formula; symmetry; case; theory; result
wurtzite GaN; P63mc; In on Ga's site next to Li on Ga's site, charge -2, Cs symmetry, atom: the defect's Li, with 4 N as neighbours; DFT-r2SCAN; "single-atom (Einstein) wavenumber (stiffest axis, with all other atoms held) 499 cm-1; single-atom (Einstein) wavenumber (middle axis, with all other atoms held) 476 cm-1; single-atom (Einstein) wavenumber (softest axis, with all other atoms held) 472 cm-1"
sapphire (Al2O3); -; P_O center, charge 0, C2 symmetry, atom: the defect's P, with 4 Al as neighbours; HSE06 at r2SCAN's lattice; single-atom (Einstein) wavenumber (stiffest axis, with all other atoms held) 589 cm-1
ordered Hf0.5Zr0.5O2; Pc, #7; N_O-Ti_Hf associate, polar orthorhombic phase, Hf and Zr in alternate (001) planes, charge +1, at a 3-fold site of O, C1 symmetry, atom: the defect's N, with 1 O, 1 Ti, 1 Hf and 1 Zr as neighbours; DFT-r2SCAN; "single-atom (Einstein) wavenumber (stiffest axis, with all other atoms held) 675 cm-1; single-atom (Einstein) wavenumber (middle axis, with all other atoms held) 535 cm-1; single-atom (Einstein) wavenumber (softest axis, with all other atoms held) 413 cm-1"
w-AlN; -; Si_Al-V_N associate, charge -1, Cs symmetry, atom: the defect's Si, with 3 N as neighbours; DFT-r2SCAN; "single-atom (Einstein) wavenumber (stiffest axis, with all other atoms held) 427 cm-1; single-atom (Einstein) wavenumber (middle axis, with all other atoms held) 395 cm-1; single-atom (Einstein) wavenumber (softest axis, with all other atoms held) 382 cm-1"